First-principles data

r²SCAN gives a (112̄0) slab of SnCdS₂ (P6₃mc, #186) (6.0 Å film) a surface energy σ of 0.3 J m⁻².
r²SCAN+SOC gives the (11-20) surface of In3Ga2P4Sb (R3m) (4.1 Å film) a surface energy σ of 0.4 J m⁻².
r²SCAN predicts that a (112̄0) slab of Al₃Ag₃Co (R3m, #160) (5.7 Å film) has a surface energy σ of 1.0 J m⁻².
rev-vdW-DF2 predicts that a (111) slab of Zn₃Mo (Pm3̄m, #221) (6.6 Å film) (remark: doubtful: it includes the strain energy of another functional's geometry) has a surface energy σ of 2.0 J m⁻².
WC gives a (112̄0) slab of AuCa₂O₂Br (R3̄m, #166) (9.4 Å film) (remark: doubtful: it includes the strain energy of another functional's geometry) a surface energy σ of 0.8 J m⁻².
LDA predicts that a (100) slab of SnIn₂Ag₈ (C2/m, #12) (14.3 Å film) (remark: doubtful: it includes the strain energy of another functional's geometry) has a surface energy σ of 1.1 J m⁻².
PBEsol gives the (010) surface of Al2AsSb (Amm2) (8.1 Å film) a surface energy σ of 0.6 J m⁻².
MACE-MPA-0 (machine-learned potential) gives the (101) surface of SrCa2Au3 (P4/mmm) (6.9 Å film) a surface energy σ of 0.6 J m⁻².